{"compound": "BeMgO2", "space_group": "#33", "system": "Tb-on-Mg substitution (Tb_Mg)", "method": "r2SCAN with HSE06 band edges", "remark": "further charges may be stable", "zero-phonon line (ZPL) for hole capture at q = 0 [eV]": 5.92, "Franck-Condon shift dFC for capture of a hole by a center of charge 0 [eV]": 1.44, "average phonon energy for hole capture in charge state 0 [meV]": 74, "lower-bound Huang-Rhys factor for capture of a hole by the defect with charge 0": 19.6, "classical barrier ΔEb for non-radiative hole capture in the 0 charge state [eV]": 3.48, "luminescence band maximum for radiative capture of a hole by the defect with charge 0 [eV]": 4.48}
{"compound": "RuSe2", "space_group": "Pa-3", "system": "O on Se's site", "method": "r2SCAN with HSE06 band edges", "remark": "further charges may be stable", "zero-phonon line for electron capture in charge state +1 [eV]": 0.90, "Franck–Condon relaxation energy on electron trapping by the +1 charge state [eV]": 0.58, "average phonon energy for electron capture in charge state +1 [meV]": 24, "S (Huang–Rhys, lower bound) for e⁻ capture at q = +1": 24.0, "classical nonradiative multiphonon (NMP) barrier for electron capture in charge state +1 [eV]": 0.04}
{"compound": "F6LiSb", "space_group": "#148", "system": "O-on-F substitution (O_F)", "method": "r2SCAN with HSE06 band edges", "zero-phonon line (ZPL) for hole capture at q = -1 [eV]": 5.09, "Franck-Condon shift dFC for capture of a hole by a center of charge -1 [eV]": 1.65, "average phonon energy for hole capture in charge state -1 [meV]": 66, "lower-bound Huang-Rhys factor for capture of a hole by the defect with charge -1": 25.1, "classical barrier ΔEb for non-radiative hole capture in the -1 charge state [eV]": 1.79, "luminescence band maximum for radiative capture of a hole by the defect with charge -1 [eV]": 3.44}
{"compound": "NaZnPO4", "space_group": "P21/c", "system": "Pm on Na's site", "method": "r2SCAN with HSE06 band edges", "remark": "further charges may be stable", "zero-phonon line (ZPL) for hole capture at q = 0 [eV]": 4.40, "Franck-Condon shift dFC for capture of a hole by a center of charge 0 [eV]": 1.18, "average phonon energy for hole capture in charge state 0 [meV]": 56, "lower-bound Huang-Rhys factor for capture of a hole by the defect with charge 0": 21.3, "classical barrier ΔEb for non-radiative hole capture in the 0 charge state [eV]": 2.19, "luminescence band maximum for radiative capture of a hole by the defect with charge 0 [eV]": 3.22}